Calculated properties

| Compound | System | Functional | Remark | s-like net spin within the atom's PAW radius [electrons] | Spin-up minus spin-down p occupancy of the atom's PAW sphere [electrons] |
|---|---|---|---|---|---|
| a-InGaZnO4 | O atom (neighbours Ga at 1.87 Å (which has 3 O), Ga at 1.91 Å (4 O), In at 2.21 Å (5 O); 1.79 Å from the defect) at an O vacancy holding one H (charge 0; as H on metal; the missing O was bonded to 3 In and 1 Ga; nearest metals Ga at 1.7 Å, In at 2.0 Å, In at 2.3 Å, In at 2.5 Å and Ga at 3.4 Å) | LAK on r2SCAN geometries | a learned potential made the glass; this form is never the stable one in HSE06 | 0.008 | 0.050 |